Q: What does HSE06 give for triclinic Mn2GaAlAs4O16 [P-1, no. 2]?
A: The site magnetic moment (max.) is 3.25 μ_B, the saturation magnetization is 0.00 T and the energy advantage of parallel spin alignment over the best alternative arrangement is -2 meV per magnetic atom.

Q: What does r2SCAN+U+rVV10 give for trigonal Rh3GaFeCu3O9 [P3m1, no. 156]?
A: The volume per atom is 11.3 Å^3/atom.

Task: estimate the r²SCAN result for orthorhombic AlIrMn2 [Pmmn, no. 59].
Answer: heat of formation -0.54 eV per atom

Task: estimate the r²SCAN result for tetragonal NiBe5O4 [P-4m2, no. 115].
Answer: bulk elastic modulus 188 GPa

Q: What does diffusion Monte Carlo on cohesion (with LDA's fixed nodes) give for Be7C2N2 [Fd-3m]?
A: The E_coh (DMC) is 5.03 eV per atom.

Task: estimate the r2SCAN+rVV10 result for a (110)-oriented surface of tetragonal Mn2Cr3 [I4/mmm, no. 139].
Answer: surface energy γ 2.44 J m⁻²

Q: What does r2SCAN+rVV10 give for ilmenite silver metaantimonate [R-3, no. 148]?
A: The mass density is 6.78 g/cm³ and the atomization energy per atom is 4.08 eV per atom.

Q: What does r²SCAN give for Pt2WO5 [I41/a]?
A: The magnetic moment per atom is 0.00 μB/atom.